MgCp2 adsorbed on bare RuAl(110), coverage 1.00 per nm², intact by r²SCAN+rVV10 (remark: partly dissociated, with a bond stretched by over 18%; at best metastable, as a reacted form is lower in r2SCAN+rVV10) => shortest Mg(adsorbate)-Ru(surface) bond length 2.71 Å, shortest C(adsorbate)-Ru(surface) bond length 2.31 Å, shortest H(adsorbate)-Ru(surface) bond length 1.87 Å, largest Mg-C bond length change, adsorbed minus free molecule 0.623 Å, largest C-H bond length change, adsorbed minus free molecule 0.088 Å, largest change in C-C bond length on adsorption 0.043 Å